Computed values

the reaction Ta(NH2)Cl4* → TaCl4* + NH2* on N-terminated ε-TaN(10-11) was studied in harmonic transition-state theory on RPBE//rev-vdW-DF2, where its log10 of the backward rate constant in s⁻¹ (300 °C, per site at unit coverages) equals 1.2. Ru(CH3CH(CH2)CH3)Cl3* dissociation to RuCl3* and CH3CH(CH2)CH3* on Al-terminated RuAl(100) was studied in harmonic transition-state theory on rev-vdW-DF2 (remark: this method missed its lab check on barriers; a bond is so stretched that an adsorbate may be little more than its pieces), where its log10 of the backward rate constant in s⁻¹ (300 °C, per site at unit coverages) equals 3.7. the bond-breaking step CO2* → CO* + O* on oxygen-precovered rhodium (211), 15.0 O nm⁻² (1.07 nm² cell) was studied in harmonic transition-state theory on optB88-vdW//rev-vdW-DF2 (remark: the same calculation in rev-vdW-DF2 missed its lab check on clean surfaces' barriers; an adsorbed state may be short-lived; the barrier may be too high, as the path starts above the reactants' lowest state; the layer rearranges into a higher form than its reference, and a lower one may exist; the search may have missed a lower arrangement of the layer), where its log10 of the backward rate constant in s⁻¹ (300 °C, per site at unit coverages) equals 8.0. the dissociation step Mo(NH3)(PF3)(ad) → Mo(PF3)(ad) + NH3(ad) on β-Mo2N(001) with mixed Mo/N termination was studied in harmonic transition-state theory on RPBE//rev-vdW-DF2 (remark: the program warned about an electronic state), where its log10 of the backward rate constant in s⁻¹ (300 °C, per site at unit coverages) equals 8.8. the reaction Si2Cl6* → SiCl2SiCl3* + Cl* on Si-terminated TiSi(210) (axes b < c < a) was studied in harmonic transition-state theory on RPBE//rev-vdW-DF2 (remark: DFT didn't follow the whole path; the saddle is mainly another motion than the bond's breaking), where its log10 of the backward rate constant in s⁻¹ (300 °C, per site at unit coverages) equals -4.1 and its log10 of the reaction probability per collision from the gas (300 °C) equals -12.6. Within harmonic transition-state theory on optB88-vdW//rev-vdW-DF2, the reaction Al(CH3)3Br* → Al(CH3)3* + Br* on Mo(110) (remark: the same calculation in rev-vdW-DF2 missed its lab check on barriers; the path may rise further; only an estimate, as no saddle converged; further bonds break past the saddle) is found to have a log10 of the backward rate constant in s⁻¹ (300 °C, per site at unit coverages) of 4.5. Within harmonic transition-state theory on RPBE//rev-vdW-DF2, the reaction Ir(C2H4)2(Cp)* + H* → Ir(C2H4)2* + CpH* on Si-terminated IrSi(011) (axes b < a < c) (remark: the path may rise further; only an estimate, as no saddle converged) is found to have a log10 of the backward rate constant in s⁻¹ (300 °C, per site at unit coverages) of -14.6. Within harmonic transition-state theory on r2SCAN+rVV10//rev-vdW-DF2, the reaction SiH2Cl2* → SiHCl2* + H* on Si-terminated C54-TiSi2(111) precovered with 8.8 Br per nm² (1.36 nm² cell) (remark: the same calculation in rev-vdW-DF2 missed its lab check on clean surfaces' barriers; the surface itself rearranges; the layer rearranges into a higher form than its reference, and a lower one may exist; an adsorbed state may be short-lived; the layer has a lower arrangement that the search missed; counts from the reactant's rearranged layer; the top may be too high, as its layer is in a higher form than the reactant's; the search may have missed a lower arrangement of the layer; may include a further rebuilding of the surface; the layer is metastable) is found to have a log10 of the backward rate constant in s⁻¹ (300 °C, per site at unit coverages) of 0.1. the reaction SiI2* → SiI* + I* on Si-terminated tetragonal MoSi2(112) was studied in harmonic transition-state theory on rev-vdW-DF2 (remark: this method missed its lab check on barriers; the surface itself rearranges), where its log10 of the backward rate constant in s⁻¹ (300 °C, per site at unit coverages) equals 9.0. Within harmonic transition-state theory on RPBE//rev-vdW-DF2, scission of SiFI* into SiF* and I* on the (100) face of the δ phase of Ni2Si terminated by Ni (axes b < a < c) (remark: the saddle is mainly another motion than the bond's breaking) is found to have a log10 of the backward rate constant in s⁻¹ (300 °C, per site at unit coverages) of 6.5. Within harmonic transition-state theory on rev-vdW-DF2, the reaction SiC* → C* + Si* on Si-terminated TaSi2(10-12) (remark: this method missed its lab check on barriers; the surface itself rearranges; the saddle has no imaginary mode on a rigid slab) is found to have a log10 of the backward rate constant in s⁻¹ (300 °C, per site at unit coverages) of 10.5. the reaction NbCp(CO)4* → Nb(CO)4* + (Cp)* on Si-terminated NbSi2(10-12) was studied in harmonic transition-state theory on r2SCAN+rVV10//rev-vdW-DF2 (remark: the same calculation in rev-vdW-DF2 missed its lab check on barriers; the surface itself rearranges; the barrier may be far too high, as the path may not begin at the reactant's lowest pose), where its log10 of the backward rate constant in s⁻¹ (300 °C, per site at unit coverages) equals -4.0. Within harmonic transition-state theory on optB88-vdW//rev-vdW-DF2, AlI2* + CuI* -> AlI3* + Cu* on Al-terminated θ-CuAl2 (001) (remark: the same calculation in rev-vdW-DF2 missed its lab check on barriers; the surface itself rearranges; the saddle is only one stage's, and another may be higher; DFT didn't follow the whole path) is found to have a log10 of the backward rate constant in s⁻¹ (300 °C, per site at unit coverages) of 10.7. the elementary step Si2H6_ad → 2 SiH3_ad on Ru(0001) with an O precoverage of 5.9 × 10¹⁴ atoms/cm² (1.02 nm² cell) was studied in harmonic transition-state theory on r2SCAN+rVV10//rev-vdW-DF2 (remark: the same calculation in rev-vdW-DF2 missed its lab check on clean surfaces' barriers), where its log10 of the backward rate constant in s⁻¹ (300 °C, per site at unit coverages) equals 6.8 and its log10 of the reaction probability per collision from the gas (300 °C, if the layer doesn't block it) equals 0.0. Within harmonic transition-state theory on RPBE//rev-vdW-DF2, the reaction Al(CH3CH(CH2)CH3)2(iPr-amd)* → Al(CH3CH(CH2)CH3)2* + iPr-amd* on Al/Co-terminated CoAl(110) (iPr-amd: N,N'-diisopropylacetamidinate) is found to have a log10 of the backward rate constant in s⁻¹ (300 °C, per site at unit coverages) of 4.6 and a log10 of the reaction probability per collision from the gas (300 °C) of -26.0. Within harmonic transition-state theory on rev-vdW-DF2, the reaction Co(CO)* → Co* + CO* on Co/Si-terminated CoSi(100) precovered with 13.7 Si per nm² (1.17 nm² cell) (remark: this method missed its lab check on clean surfaces' barriers; an adsorbed state may be short-lived; the barrier may be too high, as the path starts above the reactants' lowest state; the saddle has no imaginary mode on a rigid slab) is found to have a log10 of the backward rate constant in s⁻¹ (300 °C, per site at unit coverages) of 10.0. Within harmonic transition-state theory on rev-vdW-DF2, the step in which adsorbed IrCl3 and adsorbed H react to give adsorbed IrCl2 and adsorbed HCl on Ir(111) (remark: this method missed its lab check on barriers; a bond is so stretched that an adsorbate may be little more than its pieces; only an estimate, as no saddle converged) is found to have a log10 of the backward rate constant in s⁻¹ (300 °C, per site at unit coverages) of 10.6. Within harmonic transition-state theory on r2SCAN+rVV10//rev-vdW-DF2, decomposition of adsorbed Ir(CH2CHCH2)2 to adsorbed Ir(CH2CHCH2) and adsorbed CH2CHCH2 on Al/Ir-terminated IrAl(110) (remark: the same calculation in rev-vdW-DF2 missed its lab check on barriers; no saddle, and the path may rise further) is found to have a log10 of the backward rate constant in s⁻¹ (300 °C, per site at unit coverages) of 6.1. formation of cyclo[C(CCH3)CHCHCHCH]* and H* from cyclo[C(CHCH3)CHCHCHCH]* on the NiAl(110) facet with Al/Ni termination was studied in harmonic transition-state theory on RPBE//rev-vdW-DF2, where its log10 of the backward rate constant in s⁻¹ (300 °C, per site at unit coverages) equals 7.7 and its log10 of the reaction probability per collision from the gas (300 °C) equals -17.1. Within harmonic transition-state theory on RPBE//rev-vdW-DF2, the reaction TiI4* + AlI3* → AlI4* + TiI3* on Al-terminated Al3Ti(110) (remark: a pose with a barely broken bond is lower; the program warned about an electronic state; close to its periodic image, so may depend on the cell's size; only an estimate, as no saddle converged; further bonds break past the saddle) is found to have a log10 of the backward rate constant in s⁻¹ (300 °C, per site at unit coverages) of 4.0. the reaction CH3C(CH)NC* → CH3CCH* + CN* on Ni/Si-terminated NiSi(111) was studied in harmonic transition-state theory on RPBE//rev-vdW-DF2, where its log10 of the backward rate constant in s⁻¹ (300 °C, per site at unit coverages) equals -2.1. Within harmonic transition-state theory on optB88-vdW//rev-vdW-DF2, decomposition of adsorbed Ti(NH2)(HI)I3 to adsorbed Ti(NH2)I3 and adsorbed HI on N/Ti-terminated TiN(100) (remark: the same calculation in rev-vdW-DF2 missed its lab check on barriers; the path may rise further; only an estimate, as no saddle converged) is found to have a log10 of the backward rate constant in s⁻¹ (300 °C, per site at unit coverages) of 1.5. Within harmonic transition-state theory on RPBE//rev-vdW-DF2, the reaction Rh(CH3CH(CH2)CH3)(PF3)2* → Rh(CH3C(CH2)CH3)(PF3)2* + H* on Al/Rh-terminated RhAl(110) (remark: a bond is so stretched that an adsorbate may be little more than its pieces; further bonds break past the saddle) is found to have a log10 of the backward rate constant in s⁻¹ (300 °C, per site at unit coverages) of 4.3. the conversion of Al(CH3CH(CH2)CH3)2* and Ti(CH3)Cl3* to Al(CH3CH(CH2)CH3)2Cl* and Ti(CH3)Cl2* on aluminum-terminated γ-TiAl(110) was studied in harmonic transition-state theory on r2SCAN+rVV10//rev-vdW-DF2 (remark: the same calculation in rev-vdW-DF2 missed its lab check on barriers; the energy of spin polarization is rev-vdW-DF2's; only an estimate, as no saddle converged; the slab's lower magnetic state isn't used), where its log10 of the backward rate constant in s⁻¹ (300 °C, per site at unit coverages) equals 11.4.